First-principles data

Crystal	Symmetry	Theory	Result
La5N4H	C2/m	r2SCAN	mass density 6.74 g cm⁻³; energy relative to the most stable decomposition products 3 meV/atom; cohesive energy 5.48 eV/atom; density of states at the Fermi level 0.32 per eV per atom
HgW2SeS3	P2/m	r2SCAN	mass density 8.43 g cm⁻³; energy relative to the most stable decomposition products 15 meV/atom; cohesive energy 4.67 eV/atom